With r2SCAN+rVV10, we obtain for monoclinic (P21/c) ZrO2 with Ba on 3.12% of the cation sites and compensating vacancies on 1.56% of the O sites (clamped to the polar phase's (111) plane at +2% biaxial strain, in its own lowest orientation, one quasi-random Zr31BaO63 cell) (remark: not checked against measurements) a calculated bandgap (counting any defect levels) of 4.25 eV.
Calculations on gaseous OsO3 (name: osmium trioxide) with ωB97X-D3(BJ) yield a centre-to-ligand Os–O distance of 1.680 angstrom and a ∠O–Os–O of 120 deg.
With DFT-HSE06, we obtain for vacant O site near the boundary between non-crystalline Al$_{2}$O$_{3}$ and non-crystalline InGaZn$_{4}$O$_{7}$ (distance to interface 2 = 0.2 Å, in a-InGaZn$_{4}$O$_{7}$, neighbors 1 × Al, 1 × In, 1 × Zn, E$_{F}$ − E$_{VBM}$(a-InGaZn$_{4}$O$_{7}$) = 0, μ from the O$_{2}$ molecule) (remark: one site in one model; not checked against measurements) a defect formation energy E$_{f}$ for q = +1 of 1.68 eV and a defect formation energy E$_{f}$ for q = 0 of 3.77 eV.
Calculations on the reaction O-Mg(C5H5)* + H2O → O-Mg(OH)* + CpH (co-reactant's ligand exchange; following O-H* + MgCp2 → O-Mg(C5H5)* + CpH; the grafted Mg is bonded to one O and one OH of the surface) on α-cristobalite SiO2(101) with 4.9 single silanols per nm² (1.63 nm² cell) with transition-state theory on r2SCAN+rVV10 (remark: this method missed its lab check on barriers; the products lie above the transition state) yield a log₁₀ of the first-order rate constant for reaction from the adsorbed state, in s⁻¹, at 100 °C of 5.3, a log₁₀ of the first-order rate constant for reaction from the adsorbed state, in s⁻¹, at 200 °C of 6.9, a log₁₀ of the first-order rate constant for reaction from the adsorbed state, in s⁻¹, at 300 °C of 7.9 and a log₁₀ of the first-order rate constant for reaction from the adsorbed state, in s⁻¹, at 400 °C of 8.7.
Calculations on interstitial hydrogen near the interface between SiO$_{2}$ and Si(110) (interface 2, 0.0 Å deep in Si, 1 bonded O neighbours when charged +1, 1 bonded Si when charged -1) with DFT-HSE06 (remark: one site in one model; a charge may be bound only by the small cell; its depth differs with its charge; this method missed its lab check) yield a U_eff = E(q+1) + E(q−1) − 2E(q) at q = 0 of -0.59 eV.
Calculations on a free-standing wurtzite (P6_3mc) AlN(0001) slab with 2 cation layers (bare, faces named by its polarization as cut) with r2SCAN+rVV10 (remark: not checked against measurements; the film left that phase as it relaxed, and what it became depends on the search; the k-mesh can miss a band edge) yield an ionisation potential at the positive polar surface of 6.00 eV, an ionization potential of the negatively polarized surface of 6.00 eV, a depth of the conduction band minimum below the vacuum level of the positive polar face of 1.52 eV, a P− surface electron affinity of 1.52 eV and a calculated bandgap (counting any surface states) of 4.48 eV.
Calculations on Mo(PhEt)2 adsorbed on Mo(110) precovered with 9.1 O per nm² (1.75 nm² cell, PhEt: ethylbenzene) with RPBE//rev-vdW-DF2 (remark: the same calculation in rev-vdW-DF2 missed its lab check on clean surfaces; includes a transfer of charge that depends on the cell, and is probably overstated) yield an E$_{ads}$ (negative if bound) of -0.30 eV.
With PBE0-D3(BJ)//ωB97X-D3(BJ), we obtain for the reactant complex of the gas-phase insertion SiH4 + GeH2 → GeH3SiH3 (singlet) (remark: not checked against measurements) a ΔH(298 K) relative to separated reactants of -46.5 kJ/mol.